{"compound": "spinel zinc thiochromite", "space_group": "Fd-3m, no. 227", "system": "-2.4% equibiaxial strain in (001)", "method": "PBE", "mass per unit volume [g cm⁻³]": 4.015, "mean nearest-neighbour distance [Å]": 2.346, "shortest Cr–neighbor distance in the first coordination shell [Å]": 2.382, "longest Cr–X distance (X = first-shell neighbor) [Å]": 2.413, "ε⊥ (normal to the (001) plane) [%]": 2.381, "experimental value": "unstrained ZnCr2S4 (kalininite, spinel, Fd-3m): density 4.045 g/cm³ (natural mineral with minor Cu, V and Sb, calculated from X-ray cell)"}
{"compound": "rhombohedral Co4AlGe3", "space_group": "R3, no. 146", "method": "PBEsol", "E_f [eV/atom]": -0.34}
{"compound": "trigonal CuBiSbCl", "space_group": "P3m1, no. 156", "system": "pressurized to 0.5 GPa", "method": "PBE+D3(BJ)", "cell volume per atom [Å^3/atom]": 28.9}
{"compound": "triclinic Al2TaNbN4O2", "space_group": "P1, no. 1", "system": "uniaxially strained by -1.6% along [100]", "method": "PBE", "longest N–X distance (X = first-shell neighbor) [Å]": 1.973, "⟨ε⊥⟩ [%]": 0.429}